Computed values

At the MACE-MPA-0 (machine-learned potential) level, MgGa2HfO6 (magnesium gallium hafnium oxide) in R3, rhombohedral shows a ΔHf of -2.6 eV atom⁻¹. At the DFT (PBEsol) level, Y2Pd4Sn intermetallic in R-3m, rhombohedral shows a ΔHf of -0.8 eV atom⁻¹. According to optB86b-vdW, Cd2Hg2S3Se in Pm (remark: doubtful: it includes the strain energy of another functional's geometry) has a ΔHf of -0.4 eV atom⁻¹. According to HSE06 hybrid DFT, Ir2In3 intermetallic in P-3m1, trigonal (remark: doubtful: it includes the strain energy of another functional's geometry) has a ΔHf of -0.2 eV atom⁻¹. According to PET-OMat-S (machine-learned potential), Ge2 Hf3 Si4 Ti1 V2 in Pmm2, orthorhombic has a ΔHf of -0.3 eV atom⁻¹. According to PET-MAD-S 1.6+D3(BJ) (machine-learned potential), MgCdSn2F12 (magnesium cadmium tin fluoride) in I4/mmm, tetragonal has a ΔHf of -2.7 eV atom⁻¹. According to r2SCAN+D3(BJ), RbO8 (rubidium oxide) in P-1, triclinic has a ΔHf of -0.3 eV atom⁻¹. At the r2SCAN meta-GGA level, Hf4Ir3Cu intermetallic in I4/mmm, tetragonal shows a ΔHf of -0.8 eV atom⁻¹. At the DFT-LDA level, ZrTiZn4Al10 intermetallic in P-1, triclinic (remark: doubtful: it includes the strain energy of another functional's geometry) shows a ΔHf of -0.2 eV atom⁻¹. At the optB88-vdW level, RbNaMg2P2 (rubidium sodium magnesium phosphide) in P4mm, tetragonal shows a ΔHf of -0.7 eV atom⁻¹. According to r2SCAN meta-GGA, Sn3Te2S2 in C2/m (remark: doubtful: it includes the strain energy of another functional's geometry) has a ΔHf of -0.3 eV atom⁻¹. At the DFT (PBEsol) level, Hf4Ti3CN6 in R3m shows a ΔHf of -1.8 eV atom⁻¹. According to r2SCAN+rVV10, ordered AlAs0.2Sb0.8 in Imm2, orthorhombic (remark: doubtful: it includes the strain energy of another functional's geometry) has a ΔHf of -0.3 eV atom⁻¹. At the MACE-MPA-0 (machine-learned potential) level, CdZnO2 in Pna21 shows a ΔHf of -1.4 eV atom⁻¹. According to r2SCAN+SOC, Ta5V4Mo intermetallic in Cm, monoclinic (remark: doubtful: it includes the strain energy of another functional's geometry) has a ΔHf of 0.0 eV atom⁻¹. According to DFT (PBEsol), CaPtPdGa2 in P4/nmm has a ΔHf of -0.8 eV atom⁻¹. At the r2SCAN+SOC level, Y2PtIn intermetallic in P4/mmm, tetragonal shows a ΔHf of -0.9 eV atom⁻¹. At the r2SCAN+D3(BJ) level, S5 Se1 Sn3 in Cm, monoclinic shows a ΔHf of -0.6 eV atom⁻¹. At the MACE-MPA-0+D3(BJ) (machine-learned potential) level, Al3In9P2Sb10 in Cm shows a ΔHf of -0.1 eV atom⁻¹. At the r2SCAN+SOC level, Ti3V2C5 (titanium vanadium carbide) in C2/m, monoclinic shows a ΔHf of -0.9 eV atom⁻¹. At the PET-MAD-S 1.6 (machine-learned potential) level, TaMo8 in I4/mmm shows a ΔHf of -0.1 eV atom⁻¹. According to DFT (PBEsol), MgCdSeTe in Cc has a ΔHf of -0.7 eV atom⁻¹. According to r2SCAN meta-GGA, RhPt2Ga2 in P-3m1 has a ΔHf of -0.6 eV atom⁻¹. At the HSE06 hybrid DFT level, PtCo3Rh2Al6 in Amm2 (remark: doubtful: it includes the strain energy of another functional's geometry) shows a ΔHf of -0.9 eV atom⁻¹. At the MACE-MPA-0 (machine-learned potential) level, FeCo5Pd in R3m shows a ΔHf of 0.1 eV atom⁻¹. According to r2SCAN meta-GGA, LaBiAl2O6 in Imm2 has a ΔHf of -2.9 eV atom⁻¹. At the DFT-LDA level, Hf2ZrTiSi8 (hafnium zirconium titanium silicide) in C222, orthorhombic (remark: doubtful: it includes the strain energy of another functional's geometry) shows a ΔHf of -0.6 eV atom⁻¹. At the OFR2 level, Ba2NiO4 (barium nickel oxide) in I4/mmm, tetragonal (remark: doubtful: it includes the strain energy of another functional's geometry) shows a ΔHf of -2.0 eV atom⁻¹. At the HSE06 hybrid DFT level, Co2NiIr2Al5 intermetallic in Cm, monoclinic shows a ΔHf of -0.9 eV atom⁻¹. According to r2SCAN+rVV10, RuCo6 intermetallic in R-3, rhombohedral (remark: doubtful: it includes the strain energy of another functional's geometry) has a ΔHf of 0.1 eV atom⁻¹. At the PET-OMAD-S (machine-learned potential) level, C2 Ga1 P1 Zr4 in P-6m2, hexagonal shows a ΔHf of -1.0 eV atom⁻¹. According to SevenNet-0 (machine-learned potential), La2Cu8AlIn intermetallic in Immm, orthorhombic has a ΔHf of -0.2 eV atom⁻¹.